DFT results

## Hf(NEt2)4 adsorbed on bare Cu2O(111), adsorbed without dissociation, 0.81/nm²
r2SCAN+rVV10 results
shortest bond length between an Hf atom of the adsorbate and an O atom of the surface: 2.21 Å
shortest bond length between an N atom of the adsorbate and an Cu atom of the surface: 1.96 Å
shortest bond length between an H atom of the adsorbate and an Cu atom of the surface: 1.68 Å
maximum adsorption-induced Hf–N bond length change: 0.247 Å
maximum adsorption-induced C–H bond length change: 0.081 Å
maximum adsorption-induced C–N bond length change: 0.036 Å

## HfCl4/O-terminated TiN(111), O filling the next N layer, one in three O bearing H, adsorbed without dissociation, 1.08/nm²
vdW-DF2 results
remark: an idealized termination
shortest bond length between an Hf atom of the adsorbate and an O atom of the surface: 2.08 Å

## Hf(OEt)4 adsorbed on amorphous SiO2 with 4.1 F per nm², adsorbed without dissociation, 0.69/nm²
r2SCAN+rVV10 results
remark: one small patch, and a learned potential made the glass; the surface is metastable, as it has a lower form
shortest bond length between an Hf atom of the adsorbate and an O atom of the surface: 2.29 Å
shortest bond length between an O atom of the adsorbate and an Si atom of the surface: 1.77 Å
maximum adsorption-induced Hf–O bond length change: 0.238 Å
maximum adsorption-induced C–O bond length change: 0.060 Å
largest change in C-C bond length on adsorption: -0.014 Å

## HfCp(NMe2)3 adsorbed on bare RuO2(110), adsorbed without dissociation, 0.85/nm²
rev-vdW-DF2 results
remark: at best metastable, as a reacted form is lower in r2SCAN+rVV10
shortest bond length between an Hf atom of the adsorbate and an O atom of the surface: 2.20 Å